DFT results

formula  space group  system  theory  result
Li₃In₂(PO₄)₃  R3̄  -  r2SCAN  electronic dielectric constant 2.64; vibrational part of the static dielectric constant 4.15; n 1.63; double refraction 0.010; normal-incidence reflectivity from ε_∞ 0.057; electronic polarisability 20.7 Å³ per formula unit
stibioclaudetite (SbAsO3)  P21/c  holes  HSE06 + spin-orbit coupling  S at carrier concentration 1e+18 cm⁻³ and T = 600 K 777 uV/K; S at carrier concentration 1e+19 cm⁻³ and T = 600 K 579 uV/K; S at carrier concentration 1e+20 cm⁻³ and T = 600 K 380 uV/K; S at carrier concentration 1e+21 cm⁻³ and T = 600 K 183 uV/K
KPdPS₄  P4₂/mnm  at 300 K  r2SCAN+rVV10  median velocity of phonons carrying heat along the best-conducting direction 2.4 km s⁻¹; median relaxation time τ of the heat carriers in the direction of maximum thermal conductivity 1.7 ps
Zr2InN  P63/mmc  -  r2SCAN  average Zr vibrational frequency ω_av 189 cm^-1; average In vibrational frequency ω_av 107 cm^-1; average N vibrational frequency ω_av 462 cm^-1